Calculated properties

At the r²SCAN on HSE06 geometries level, Ti on Hf's site next to Zr on Hf's site in monoclinic HfO2 (space group P21/c) (charge -1, spin 1/2, about C1 symmetry, nucleus: Hf with 7 O at 2.07 to 2.26 Å, 3.41 Å from the atom with the most spin) (remark: hardly checked against measurements for such a metal; the isotropic part lacks core polarization) shows a Hf-177 isotropic HFCC of 5.89 MHz and a ¹⁷⁷Hf dipolar HFC A$_{dip}$ (A∥ = A$_{iso}$ + 2A_dip) of -0.16 MHz.